Calculated properties

| crystal | system | method | remark | result |
|---|---|---|---|---|
| Pt on W's site in amorphous W64B20N16 | mean over sites | PBEsol on r²SCAN geometries | not checked against measurements; a learned potential made the glass; sites were chosen for an easy hop of the host's atom | binding energy to a neighbouring W vacancy (positive if they attract) 0.32 eV; barrier to hop into a neighbouring W vacancy 0.42 eV; activation energy of the vacancy hop relative to W's own (barrier difference less binding) -0.64 eV |
| Zn substituted at the W position in non-crystalline W36Si14N50 | averaged over sites | RPBE on r²SCAN geometries | not checked against measurements; a learned potential made the glass; only 1 site gave a value; sites were chosen for an easy hop of the host's atom | binding energy to a neighbouring W vacancy (positive if they attract) 0.21 eV |
| Zr on W's site in amorphous W36Si14N50 | mean over sites | RPBE on r²SCAN geometries | not checked against measurements; a learned potential made the glass; only 2 sites gave a value; sites were chosen for an easy hop of the host's atom | binding energy to a neighbouring W vacancy (positive if they attract) 0.42 eV; activation energy of the vacancy hop relative to W's own (barrier difference less binding) -0.91 eV |
| Ti on W's site in amorphous W64B20N16 | mean over sites | r²SCAN | not checked against measurements; a learned potential made the glass; sites were chosen for an easy hop of the host's atom | binding energy to a neighbouring W vacancy (positive if they attract) 0.34 eV |
| Hf substituted at the W position in non-crystalline W50Si20N30 | averaged over sites | RPBE on r²SCAN geometries | not checked against measurements; a learned potential made the glass; some hops differ from the host atom's; only 2 sites gave a value; sites were chosen for an easy hop of the host's atom | binding energy to a neighbouring W vacancy (positive if they attract) 0.21 eV; activation energy of the vacancy hop relative to W's own (barrier difference less binding) -0.73 eV |